First-principles data

Formula & Symmetry & Case & Method & Remark & Result \\
\hline
aqueous Ge–O bond hydrolysis in the SiGe oxide cluster model Ge(OH)$_3$-OSi(OH)$_3$ & - & associative mechanism in pure water, 3 extra explicit H2O, alternative to the lowest-energy path found & r2SCAN-D4/SMD//B3LYP-D4 & this method missed its lab check & Gibbs energy barrier at 25 °C (largest rise from the reactants or any minimum reached first) 35.6 kJ/mol \\
TiN(100) (clean surface) & - & MoOCl4 adsorbed on a full inhibitor layer of butanethiol (bound by BuSH → C4H9S* + ½ H2; 5.6 per nm²), 1.78 nm² supercell & optB88-vdW//r2SCAN+rVV10 & not checked against measurements; its electronic state is in doubt; the adsorbed precursor is ionized, so this holds only at about one per cell; the reference layer relaxed to a lower form & molecular adsorption energy (negative if bound) -1.19 eV \\
the gas-phase reaction SnBr3 → SnBr2 + Br & - & - & PBE0-D3(BJ) & - & bond dissociation enthalpy at 298 K 150.4 kJ/mol; reaction entropy at 298 K and 1 bar 125 J/(mol K) \\
gaseous LaCl2(AsH3) & - & name: (arsine)dichlorolanthanum & ωB97M-V//ωB97X-D3(BJ) & not checked against measurements; a ground state's spin is unsure & adiabatic electron affinity 0.96 eV \\
β-Si$_3$N$_4$ & - & interstitial H atom ($\mathrm{H_{i}}$), total spin moment of 0 μB in the +1 charge state and 1 μB in the 0 charge state, with a metastable structure in the 0 charge state & hybrid DFT (HSE06) & one charge is never the lowest (negative U); such energies were too low in their lab check & vertical photoionization energy (electron release from charge 0) 2.31 eV; vertical emission energy if radiative (hole capture at charge 0) 3.46 eV \\
entrance-channel complex of the gas-phase MoCl$_5$ + SiF(OH)(OSiH$_3$)$_2$ → Mo(OSiF(OSiH$_3$)$_2$)Cl$_4$ + HCl reaction & - & doublet; second reactant: a molecular model of a silanol beside a fluoride; surface modeled: silica & ωB97X-D3(BJ) & - & Mo-Cl distance (bond that the reaction breaks) 2.30 Å; Mo-Cl Mayer bond order (bond that the reaction breaks) 1.10; H-O distance (bond that the reaction breaks) 0.97 Å; H-O Mayer bond order (bond that the reaction breaks) 0.90; Mo-O distance (bond that the reaction forms) 2.23 Å; Mo-O Mayer bond order (bond that the reaction forms) 0.28 \\
hydroxylated monoclinic HfO$_2$($\bar{1}$11) with terminal and bridging OH densities of 2.3 and 2.3 nm⁻² respectively & - & band of the skeletal bend at Hf bonded to seven O (mixed with the Hf-O stretch of O bonded to C and Hf; antisymmetric Hf-O stretch of O bonded to C and two Hf; one mode per cell) at the reacting site after the step O-H* + Hf(OMe)4 → O-Hf(OMe)3* + MeOH, cell area 1.3 nm² & rev-vdW-DF2 & not checked against measurements; the product may have lower forms; less sure, as it couples to atoms that were held & infrared intensity (per cell, field normal to the surface) 27 km/mol \\
AlCl2F on the mixed aluminum/iridium-terminated IrAl (110) surface & - & - & r2SCAN+rVV10//rev-vdW-DF2 & the same calculation in rev-vdW-DF2 missed its lab check on binding energies & harmonic free energy of adsorption at 10 Pa (200 °C) -1.16 eV; harmonic free energy of adsorption at 10 Pa (300 °C) -0.90 eV; harmonic free energy of adsorption at 10 Pa (400 °C) -0.63 eV \\
amorphous Al$_2$SiO$_5$ network & - & one H2O molecule, at the migration bottleneck of one glass model, inside a ring with 4 Al, 2 Si and 6 O members, centred 1.54 Å from the nearest atom before gas insertion, tightest contact 1.48 Å from guest H to host O & PBE0-D3(BJ) on r2SCAN+rVV10 geometries & not checked against measurements; a learned potential made the glass; bonds of the glass change; for the intact gas, which may also react with the glass; a lower path may be missing & barrier to permeation (highest point of the easiest path through the glass, relative to the free gas) 0.57 eV; barrier to diffusion (highest point of the easiest path through the glass, relative to the lowest site) 1.96 eV \\
the fourth transition state in the aqueous cleavage of the Hf-N bond of Hf(OH)3-NH2 (a cluster model of the oxidised surface of a nitride of Hf) by H2O2 (keeping its O-O bond) & - & 3 further explicit waters, etchant at 1 mol/L, a path on which the metal first binds the new group; at this point: Hf-N breaks & ωB97M-V/SMD//B3LYP-D4 & - & Hf-N Wiberg bond order (bond to the leaving group) 0.08; intrinsic atomic orbital charge on the central Hf 1.71 e; intrinsic atomic orbital charge on the leaving N -0.84 e \\
a-InGaZnO (In:Ga:Zn = 10:1:1) & - & 16 O atoms (those within 4 Å of the defect) at an O vacancy holding one H (charge -1; as H on metal; the missing O was bonded to 3 In; nearest metals Ga at 1.6 Å, In at 2.1 Å, In at 2.1 Å, In at 2.2 Å and In at 3.9 Å) & DFT (r2SCAN) & not checked against measurements; a learned potential made the glass; it may ionize in a larger cell; metals trap two of the electrons, and in HSE06 such forms are almost never as stable as charge +1; without the cell's charged background, about 0.2 eV higher per unit of positive charge & mean initial-state O 1s binding-energy shift (relative to the same atoms without the defect) 0.06 eV \\
the reaction AlHCl* → AlCl* + H* on Al/Rh-terminated RhAl(110) & - & - & optB88-vdW//rev-vdW-DF2 & the same calculation in rev-vdW-DF2 missed its lab check; a bond is so stretched that an adsorbate may be little more than its pieces & activation barrier from the adsorbed reactant 0.02 eV \\
amorphous In-Ga-Zn oxide (In:Ga:Zn = 3:1:1) & - & In atom (bonded to 5 O; 3.15 Å from the defect) at an O vacancy (charge +2; the missing O was bonded to 3 In; nearest metals In at 2.6 Å, In at 2.6 Å, In at 2.7 Å, In at 3.1 Å and In at 3.5 Å) & HSE06 on r2SCAN geometries & such values missed their lab check, which had only other elements; a learned potential made the glass & quadrupole coupling C_Q of ¹¹⁵In -117 MHz \\
4H-SiC & P6$_3$mc, No. 186 & Cd replacing C (CdC), at the 2b Wyckoff position, CN = 4 (Si), d$_{avg}$ = 1.88 Å, growth conditions most favourable for incorporation, Δμ(Cd) = 0 eV, Δμ(C) = -0.59 eV, zero = pure element & r2SCAN with HSE06 band edges & not converged with the cell's size; not checked against measurements & formation energy with Fermi level at valence band top (charge +2) 5.94 eV; formation energy with Fermi level at valence band top (charge +1) 7.49 eV; formation energy with Fermi level at valence band top (charge 0) 9.46 eV; formation energy with Fermi level at valence band top (charge -1) 12.21 eV; formation energy with Fermi level at valence band top (charge -2) 15.38 eV; formation energy with Fermi level in mid gap 9.06 eV \\
fourth intermediate in the aqueous cleavage of the Si-N bond of Si(OSiH3)2(NH2)-NHSiH3 (a cluster model of silicon oxynitride) by F⁻ & - & 3 further explicit waters, etchant at 1 mol/L, associative path; at this point: adduct & ωB97M-V/SMD//B3LYP-D4 & - & Si-N Wiberg bond order (bond to the leaving group) 0.44; intrinsic atomic orbital charge on the central Si 1.81 e; intrinsic atomic orbital charge on the leaving N -0.96 e; Si-F Wiberg bond order (new bond) 0.49 \\
monoclinic (P21/c) HfO2 with Ti on 12.5% of the cation sites & - & clamped to the polar phase's (001) plane at -2% biaxial strain, in its own lowest orientation, one quasi-random Hf28Ti4O64 cell & r2SCAN+rVV10 & not checked against measurements & shortest edge of the pseudocubic cell 4.878 Å; middle edge of the pseudocubic cell 5.108 Å; longest edge of the pseudocubic cell 5.296 Å \\
amorphous SiO$_2$ with a surface OH density of 4.1 nm⁻² & - & band of the umbrella of SiH3 bonded to O (one mode per cell) at the reacting site after the step O-H* + SiH3(NiPr2) → O-SiH3* + HNiPr2, cell area 1.5 nm² & r2SCAN+rVV10 & such values missed their lab check in r2SCAN+rVV10; one small patch, and a learned potential made the glass; the product may have lower forms & harmonic wavenumber 983 cm-1 \\
monolayer h-BN & - & reaction HfCl4 → HfCl3* + Cl* (dissociative adsorption), 1.35 nm² supercell & r2SCAN+rVV10 & charges from the smooth valence density & total Bader charge of the atoms that came from the gas (with the products adsorbed) -0.07 e \\
low-density a-InGaZnO$_4$ model with ρ = 5.53 g·cm⁻³ & - & O atom (neighbours Zn at 1.87 Å (which has 4 O), In at 2.03 Å (4 O), In at 2.08 Å (5 O)), quenched, defect-free, sample ID 6 & r2SCAN ΔSCF & not checked against measurements; a learned potential made the glass & core-level O 1s binding-energy shift (relative to its element's mean in the defect-free film) -0.04 eV \\
Si$_{0.5}$Ge$_{0.5}$(100)-(2×1) with one H per dimer atom, after I substitution of 4.9 H per nm² & - & reaction H(surface) + 1/2 I2(g) → I(surface) + 1/2 H2(g), 1.23 nm² surface cell & r2SCAN+rVV10 & this method missed its lab check on metals; one random arrangement of the alloy & mean reaction energy (from zero up to this coverage) -0.98 eV \\
gaseous FeBr2(CO)2 & - & name: dibromodicarbonyliron & ωB97M-V//ωB97X-D3(BJ) & - & ground-state spin multiplicity 5 \\
bare Rh(111) & - & reaction MoO2Cl* → MoO2* + Cl* (further dissociation; following MoO2Cl2 → MoO2Cl* + Cl*; the grafted Mo is bonded to three Rh of the surface), 0.99 nm² cell & r2SCAN+rVV10 & r2SCAN+rVV10's magnetism here may be an artefact & Mo-Cl distance at the transition state (a bond that the reaction breaks) 2.93 Å; lower bound on the transition state's imaginary frequency 110 cm-1 \\
acid dissociation equilibrium C$_5$H$_9$NO$_2$ ⇌ H⁺ + C$_5$H$_8$NO$_2$⁻ in aqueous solution & - & ligand, in any protonation state: L-prolinate & PBE0-D3(BJ)/SMD//B3LYP-D4 with no outer waters and a literature proton hydration energy & the same calculation in ωB97M-V/SMD missed its lab check; the method's mean absolute error on like measurements is 3.8 log units & pKa at 25 °C 13.9 \\
aqueous [In(CH5N)(H2O)5]³⁺ & - & octahedral, singlet, ligand bound by 1 amine N; ligand, in any protonation state: methylamine & B3LYP-D4/C-PCM with no outer waters & - & O-H bond length of the most positive H 0.974 Å; zero-point energy 503.7 kJ/mol; coordination number of In 6 \\
monoclinic ZrO2 & P21/c & interstitial Zr, charge -1, spin 1/2, about C1 symmetry, nucleus: Zr with 7 O at 2.14 to 2.31 Å and 1 Zr at 2.67 Å, with the most spin & r2SCAN on HSE06 geometries & hardly checked against measurements for such a metal; much of the isotropic part may be the PAW potential's error; the isotropic part is numerically unsure by about 3 MHz; the orbital term is left out, and may be large; the isotropic part lacks core polarization; in a test radical the isotropic part was over 25% off the all-electron value & isotropic ⁹¹Zr hyperfine coupling a -20.2 MHz \\
W & Im$\bar{3}$m, No. 229 & under equibiaxial tensile strain in the (111) plane, relaxed along the normal & DFT (r2SCAN) & past the first instability in r2SCAN & in-plane normal stress (along [1-10], at the highest stress, positive in tension) 52.8 GPa; in-plane normal stress (perpendicular to [1-10] in the plane, at the highest stress, positive in tension) 52.8 GPa; shortest W-W distance (among the unstrained crystal's neighbours, at the highest stress) 2.52 Å; longest W-W distance (among the unstrained crystal's neighbours, at the highest stress) 3.53 Å \\
subsurface interstitial B under the ferromagnetic Co(0001) surface & - & 2.1 B atoms/nm², lowest-energy site 2.15–4.3 Å below the surface & rev-vdW-DF2 & - & vibrational frequency of B in the fixed host (lowest of three modes) 657 cm⁻¹; vibrational frequency of B in the fixed host (middle of three modes) 661 cm⁻¹; vibrational frequency of B in the fixed host (highest of three modes) 711 cm⁻¹ \\
Cu3Au-type Mg$_3$In & - & - & TASK & not checked against measurements & Fermi surface area summed over both spins 27.3 Å⁻²; mean Fermi velocity 11.5 ×10⁵ m/s; density of states at the Fermi level 0.352 states/(eV atom) \\
bulk crystalline CuI & F-43m & etch reaction CuI(s) + HNMe2(g) → Cu(NMe2)(g) + HI(g) & rev-vdW-DF2//r2SCAN+rVV10 & only r2SCAN+rVV10 has a lab check's verdict & overall reaction energy per atom removed 3.98 eV \\
gaseous Ga(NEt2) & - & name: (diethylamido)gallium & ωB97X-D3(BJ) & - & Ga-N distance 1.888 Å \\
unsupported monoclinic θ-Al$_2$O$_3$(001) film (C2/m, 6 cation layers) & - & hkl relative to a 11.8 Å × 2.9 Å × 5.6 Å cell, unpassivated & one-shot HSE06 on r2SCAN+rVV10 orbitals and geometries & not checked against measurements; it may have no barrier to the lower form; only metastable; the k-mesh can miss a band edge & electron affinity (from the bulk band edge, mean of both faces) 2.43 eV \\
formation of NiCl* and HCl* from NiCl$_2$* and H* on Ni-terminated δ-Ni$_2$Si(100), axes chosen so that b < a < c & - & - & RPBE//rev-vdW-DF2 & the saddle has no imaginary mode on a rigid slab & activation barrier from the separately adsorbed reactants 1.02 eV \\